Calculated properties

r²SCAN run on tetragonal Sn2BaGe2 (I4/mmm), (100) surface plane, thickness t = 7.4 Å (remark: doubtful) finished: density of electronic states g(E) within roughly 0.2 eV on either side of the Fermi level = 0.487 states/eV per atom
r²SCAN run on SrSn2Ge2, (11-20) film, about 10 Å thick (on the ordered crystal's own axes) finished: density of electronic states g(E) within roughly 0.2 eV on either side of the Fermi level = 0.476 states/eV per atom
OFR2 run on Mg3NiIn3Ge2 (P-62m) finished: density of electronic states g(E) within roughly 0.2 eV on either side of the Fermi level = 0.249 states/eV per atom
GGA-PBEsol run on ZrTa2NbN4 (P-6m2), (11-20) surface, 7.5 Å film finished: density of electronic states g(E) within roughly 0.2 eV on either side of the Fermi level = 0.623 states/eV per atom
GGA-PBEsol run on La2InGe (Amm2), (010) surface, 9.2 Å film finished: density of electronic states g(E) within roughly 0.2 eV on either side of the Fermi level = 1.103 states/eV per atom
HISS run on Pd3In (P63/mmc), (0001) surface, 11.3 Å film (remark: doubtful) finished: density of electronic states g(E) within roughly 0.2 eV on either side of the Fermi level = 0.229 states/eV per atom
GGA-PBEsol run on trigonal Al2CuRu3 (P-3m1) finished: density of electronic states g(E) within roughly 0.2 eV on either side of the Fermi level = 1.073 states/eV per atom
AM05 run on monoclinic AlLa2Si (P21/m), (100) surface plane, thickness t = 11.7 Å finished: density of electronic states g(E) within roughly 0.2 eV on either side of the Fermi level = 1.166 states/eV per atom
GGA-PBEsol run on Ti2CrAg (P4/mmm), (110) surface, 8.5 Å film finished: density of electronic states g(E) within roughly 0.2 eV on either side of the Fermi level = 1.044 states/eV per atom
TM run on orthorhombic Al8Co2Fe (Immm), (001) surface plane, thickness t = 15.9 Å (remark: not the ground state) finished: density of electronic states g(E) within roughly 0.2 eV on either side of the Fermi level = 0.308 states/eV per atom, spin polarization ratio near the Fermi energy = 20.41 %, largest local magnetic moment (spin contribution) = 0.907 μB
GGA-PBEsol run on hexagonal Sn2ZnHf6 (P-62m), (10-10) surface plane, thickness t = 19.8 Å finished: density of electronic states g(E) within roughly 0.2 eV on either side of the Fermi level = 0.960 states/eV per atom
LDA run on orthorhombic Pt2FeZr5 (Pbam), (100) surface plane, thickness t = 3.6 Å finished: density of electronic states g(E) within roughly 0.2 eV on either side of the Fermi level = 0.969 states/eV per atom